Computed values

compound	system	functional	remark	adsorption energy (negative if bound) [eV]
Hf(NEt2)4 adsorbed on amorphous SiO2 with 4.1 OH per nm²	coverage 0.34 per nm², intact	r²SCAN+rVV10	this method missed its lab check; one small patch, and a learned potential made the glass; the surface is metastable, as it has a lower form; at best metastable, as a reacted form is lower in r2SCAN+rVV10	-1.37